Computed values

| Crystal | Space group | Case | Method | Remark | Defect formation energy [eV] |
|---|---|---|---|---|---|
| Si6GeC5 | P31m | neutral Si vacancy (site 1 of 3), 36-atom cell, from the pure elements | MACE-MPA-0+D3(BJ) (machine-learned potential) | - | 1.32 |
| AlGa5P6 | P1 | neutral P_Ga defect (site 5 of 5), 24-atom cell, μ_i = μ_i(pure element) | RPBE | doubtful: it includes the strain energy of another functional's geometry | 2.65 |
| NbTa5N6 | P-6 | neutral V_Ta defect (site 3 of 4), 36-atom cell, μ_i = μ_i(pure element) | GGA-PBE | doubtful: it includes the strain energy of another functional's geometry | 3.50 |
| Al2CuCo | P4/mmm | neutral Cu_Co defect, 32-atom cell, μ_i = μ_i(pure element) | GGA-PBE | - | 0.88 |
| lanthanum oxysulfide | C2/m | neutral V_O defect, 30-atom supercell at +1.2% equibiaxial strain parallel to (10-10), pure elements as reservoirs | PBE+D3(BJ) | doubtful: it includes the strain energy of another functional's geometry | 6.32 |
| β-mercury sulfide | - | neutral V_Hg defect, supercell size: 32 atoms, chemical potential limit: Hg-rich | SevenNet-0 (machine-learned potential) | - | 1.58 |
| ZnMgCd2S3Te | Pm | neutral V_Cd defect (next to 3 S and 1 Te), 32-atom cell, μ_i = μ_i(pure element) | PET-OMat-S (machine-learned potential) | - | 3.07 |
| W2S3Te | P3m1 | neutral V_W defect (next to 3 S and 3 Te), 24-atom cell, μ_i = μ_i(pure element) | r²SCAN+rVV10 | doubtful: it includes the strain energy of another functional's geometry | 3.30 |
| Ti5SiN8 | I-4 | neutral N_i defect, 28-atom cell, μ_i = μ_i(pure element) | revTPSS | doubtful: it includes the strain energy of another functional's geometry | 1.90 |
| Ga5P2AsSb2 | Cm | neutral Ga_Sb defect (site 2 of 2), 30-atom cell, μ_i = μ_i(pure element) | GGA-PBEsol | - | 1.14 |
| Cu3Se2 | Cm | neutral V_Cu defect (8-fold site), supercell size: 30 atoms, chemical potential limit: Cu-rich | GGA-PBE | - | 0.08 |
| GeSiO4 | P2_1/c | neutral V_O defect (next to 1 Ge and 2 Si), 36-atom cell, μ_i = μ_i(pure element) | GGA-PBE | doubtful: it includes the strain energy of another functional's geometry | 4.79 |